DFT results

A Ge dopant on a Si site (next to 2 Hf, 2 Mo and 2 Pt) in HfMoPt4Si6 (space group Pm) (1 in 12) was studied in HSE06 hybrid DFT, where its D(E) averaged from about 0.4 eV below to about 0.4 eV above EF equals 0.219 states/eV per atom.
A (110) film of Zr3Se (about 8 Å thick) was studied in DFT (PBEsol), where its theoretical band gap equals 0.00 eV.
Within DFT (PBEsol), a neutral Ga vacancy (5-fold site) in CaPtPdGa2 (space group P4/nmm) (30-atom cell, from the pure elements) is found to have an E_f of 2.03 eV.
A (0001) film of Ir4Co (about 11 Å thick ({111} on the underlying cubic axes), with Pt for the outermost Ir) was studied in MS1, where its magnetization M equals 0.19 Bohr magnetons per atom.
Within MS2, Mg6ZnInGa (space group P-62c) (remark: doubtful: it includes the strain energy of another functional's geometry) is found to have a mixing energy relative to Mg6ZnGa2 and Mg6ZnIn2 in the P-62m structure of 4.846 meV/atom.
U2SO3Cl4 (space group R3m) was studied in MACE-MPA-0+D3(BJ) (machine-learned potential), where its formation energy per atom equals -2.15 eV atom⁻¹.
Cu substituting for Pt in Ta3Pt (space group Pm-3n) (1 in 8) was studied in r2SCAN meta-GGA, where its D(E) averaged from about 0.4 eV below to about 0.4 eV above EF equals 0.908 states/eV per atom.
Within DFT (PBEsol), antiperovskite Cr3PtN (remark: not the ground state; doubtful) is found to have a D(E) averaged from about 0.4 eV below to about 0.4 eV above EF of 1.245 states/eV per atom.